| crystal | symmetry | case | theory | result |
|---|---|---|---|---|
| Ge₂Si | I-4m2 | shear strain of +1.5% between the [001] and [110] directions | Tersoff (force field) | elastic strain energy 1.049 meV atom⁻¹; shear stress 1.035 GPa |
| beta-cristobalite silicon dioxide | I-42d | shear strain of +3.6% between the [110] and [001] directions | MS-B86bl | elastic strain energy 1.690 meV atom⁻¹; shear stress 1.064 GPa |
| wurtzite gallium(III) nitride | - | +1% (10-10) biaxial strain | PET-OMat-S (machine-learned potential) | elastic strain energy 2.763 meV atom⁻¹; half-trace of the in-plane stress tensor (compression negative) 3.697 GPa |
| half-Heusler TiPtGe | F-43m | +2% axial strain in the [111] direction | PBEsol | elastic strain energy 4.351 meV atom⁻¹; uniaxial normal stress (compression negative) 4.257 GPa |
| 2H-silicon carbide | - | shear strain of +3.6% between the [11-20] and [1-100] directions | Tersoff (force field) | elastic strain energy 8.692 meV atom⁻¹; shear stress 7.652 GPa |
| InGa2AsSb2 | P3m1 | -1.5% biaxial strain in the (10-10) plane | HSE06 | elastic strain energy 4.186 meV atom⁻¹; half-trace of the in-plane stress tensor (compression negative) -1.613 GPa |
| cadmium cyanamide | I-42d | -0.75% (100) biaxial strain | r²SCAN | elastic strain energy 0.357 meV atom⁻¹; half-trace of the in-plane stress tensor (compression negative) -0.441 GPa |
| hexagonal zinc telluride | P6₃mc | +2.4% (0001) biaxial strain | PET-OMat-S (machine-learned potential) | elastic strain energy 9.617 meV atom⁻¹; half-trace of the in-plane stress tensor (compression negative) 2.119 GPa |
| SrCa₃Te₂S₂ | Cmmm | +1.5% (001) biaxial strain | PBEsol | elastic strain energy 3.589 meV atom⁻¹; half-trace of the in-plane stress tensor (compression negative) 1.336 GPa |
| Al₂BAs₃ | P3m1 | +3% (0001) biaxial strain | r²SCAN | elastic strain energy 18.92 meV atom⁻¹; half-trace of the in-plane stress tensor (compression negative) 4.846 GPa |
| chalcostibite copper antimony disulfide | Pnma | -0.5% axial strain in the [001] direction | r²SCAN+rVV10 | elastic strain energy 0.098 meV atom⁻¹; uniaxial normal stress (compression negative) -0.312 GPa |
| PdAlTe₄ | C2/m | -1.6% (001) biaxial strain | PET-OMAD-S (machine-learned potential) | elastic strain energy 4.414 meV atom⁻¹; half-trace of the in-plane stress tensor (compression negative) -1.777 GPa |
| rock-salt ZnO | Fm-3m | -1.5% uniaxial strain along [111] | r²SCAN+D4 | elastic strain energy 1.671 meV atom⁻¹; uniaxial normal stress (compression negative) -3.670 GPa |
| barium calcium tungstate | C2/m | +1% axial strain in the [001] direction | LDA | elastic strain energy 0.706 meV atom⁻¹; uniaxial normal stress (compression negative) 1.742 GPa |
| LaCuSnS3 | P21/m | -1% biaxial strain in the (001) plane | CHGNet 0.3.0 (machine-learned potential) | elastic strain energy 0.601 meV atom⁻¹; half-trace of the in-plane stress tensor (compression negative) -0.388 GPa |
| MgZrIrIn | F-43m | -1.5% (001) biaxial strain | LAK | elastic strain energy 3.798 meV atom⁻¹; half-trace of the in-plane stress tensor (compression negative) -1.784 GPa |